Calculated properties

Crystal  Space group  System  Method  Remark  Result  measured
Si9C  I-4  neutral F interstitial, 30-atom cell, Si-rich  PET-MAD-S 1.6 (machine-learned potential)  -  formation energy -2.27 eV  -
YZr3  P63/mmc  (0001) surface, 10.4 Å film  DFT (r2SCAN)  -  work function 3.79 eV  -
Al4CoCuRu2  #99  -  DFT (r2SCAN)  -  net magnetic moment 0.05 μB per atom  -
MgSc2Sn  P4/mmm  Al substituting for Sn, 1 in 8  hybrid DFT (HSE06)  -  density of states within about 0.4 eV of the Fermi level 0.717 states/eV per atom  -
(11-20)-oriented Co2Ni7 surface  #162  8.5 Å thick  DFT (r2SCAN)  -  density of states within about 0.2 eV of the Fermi level 0.937 states/eV per atom; spin polarisation near the Fermi level -73.76 %; largest spin moment on one atom 2.050 μB  -
Hf3ZrNi6  Cm  -  PET-OMat-S (machine-learned potential)  -  shear modulus (Hill average) 43.35 GPa; Young's modulus (Hill average) 119.1 GPa; highest zone-centre vibration of the computed cell 352.6 cm⁻¹; energy of mixing from Zr2Ni3 and Hf2Ni3 in the Cmce structure 1.164 meV/atom; Poisson's ratio (Hill average) 0.373; longitudinal speed of sound in a polycrystal 4.466 km/s  -
Be3GeLi6Si2  #44  -  OFR2  -  volume 11.9 Å³ per atom  -
AlB3NP3  #38  -  evGW0@r2SCAN  -  theoretical band gap 1.39 eV  -
AlOs  -  (110)-oriented slab, around 11 Å in thickness  DFT (LDA)  -  density of states within about 0.2 eV of the Fermi level 0.896 states/eV per atom  -
Mn3NPt  #115  neutral oxygen interstitial (O_{i}), 40 atoms per supercell  N12  -  density of states within about 0.4 eV of the Fermi level 0.898 states/eV per atom; spin polarisation near the Fermi level 6.85 %; net spin moment of the cell 1.592 μB; largest spin moment on one atom 3.233 μB  -
HfOsP  P31m  -  DFT (r2SCAN)  -  lattice constant a 6.384 Å; lattice constant c 3.825 Å  -
(001)-oriented Hf3InTi surface  #63  8.7 Å thick  HISS  doubtful: it includes the strain energy of another functional's geometry  surface energy 1.81 J/m²  -
K2CdSbH  P21/m  (010) surface, 9.6 Å film  DFT (r2SCAN)  -  surface energy 0.34 J/m²  -
Ga3Rh4Sc  #166  -  DFT (r2SCAN)  -  theoretical band gap 0.00 eV  -
(11-20)-oriented As2Ge2KNa surface  #156  3.8 Å thick  DFT (PBEsol)  -  ionization potential 3.23 eV  -
Au4Ag  C2/m  -  SevenNet-l3i5 (machine-learned potential)  doubtful  bulk modulus 125 GPa  -
α-quartz germanium dioxide  -  iridium atom occupying a germanium lattice site (Ir_{Ge}), substituted fraction x = 1/9  hybrid DFT (HSE06)  -  theoretical widest gap near the Fermi level 2.537 eV; theoretical gap between filled and empty levels 2.537 eV; net spin moment of the cell 1 μB; largest spin moment on one atom 0.482 μB  undoped GeO2 (hexagonal, quartz type, P3121): band gap 6.6 eV
(100)-oriented AgAl2CuTe4 surface  #121  6.1 Å thick  hybrid DFT (HSE06)  -  ionization potential 5.64 eV  -
Bi2LaY  #166  phosphorus atom occupying a bismuth lattice site (P_{Bi}), substituted fraction x = 1/14  DFT (LDA)  -  density of states within about 0.4 eV of the Fermi level 0.191 states/eV per atom  -
tetragonal zircon bismuth vanadate  -  platinum atom occupying a vanadium lattice site (Pt_{V}), substituted fraction x = 1/6  AM05  -  theoretical widest gap near the Fermi level 0.770 eV; theoretical gap between filled and empty levels 0.000 eV  -
I2NbSeTe  #12  nanosheet, 1-layer  HSE06+D3  -  cleavage energy 0.19 J/m²  -
(010)-oriented AsCuGa2Se2 surface  #36  10.3 Å thick  HSEsol  -  electron affinity 3.84 eV  -
(100)-oriented Al2Ta3 surface  #127  17.3 Å thick  MGGAC  -  density of states within about 0.2 eV of the Fermi level 0.449 states/eV per atom  -
(001)-oriented Au2NiZn2 surface  #12  10.6 Å thick  SevenNet-l3i5 (machine-learned potential)  -  surface energy 0.77 J/m²  -
γ-titanium aluminide  -  germanium atom occupying an aluminum lattice site (Ge_{Al}), substituted fraction x = 1/16  DFT (r2SCAN)  -  substitution energy -0.24 eV  -
As2Ga4PSb  #6  selenium atom occupying an arsenic lattice site (Se_{As}) (site 1 of 2), substituted fraction x = 1/8  BEEF-vdW  doubtful: the k-mesh, or the interpolation on it, may be too coarse  substitution energy -0.12 eV  -
Ag2In2S3Te  #5  -  HISS  -  theoretical widest gap near the Fermi level 1.858 eV; theoretical gap between filled and empty levels 1.858 eV  -
Ir4Si5  #11  cadmium atom occupying an iridium lattice site (Cd_{Ir}) (next to 3 Ir and 7 Si), substituted fraction x = 1/16  hybrid DFT (HSE06)  doubtful: it includes the strain energy of another functional's geometry  substitution energy 4.15 eV  -
(10-11)-oriented BaCa2P2 surface  #164  3.6 Å thick  hybrid DFT (HSE06)  -  electron affinity 1.69 eV  -
(110)-oriented IrO4Ru surface  #109  4.5 Å thick  optPBE-vdW  doubtful: it includes the strain energy of another functional's geometry  surface energy 1.87 J/m²  -
Ra4TeSH4  Cmmm  -  hybrid DFT (HSE06)  -  bulk modulus 31 GPa  -
(11-20)-oriented AuGaS2 surface  #166  5.4 Å thick  hybrid DFT (HSE06)  doubtful: the cell's symmetry or starting geometry may have kept it from a lower structure  mean distance to the nearest neighbour 2.298 Å; distance between the film's outermost nuclei 3.842 Å; shortest distance between two atoms 2.244 Å  -